Simulation summary

gaseous InH3(PH3)⁻ (doublet, in loosely held pieces, anion of: trihydrido(phosphine)indium) was studied in ωB97X-D3(BJ), where its ZPE equals 1.116 eV, its lowest vibrational frequency in the harmonic approximation equals 50 cm^-1 and its highest vibrational frequency in the harmonic approximation equals 2486 cm^-1.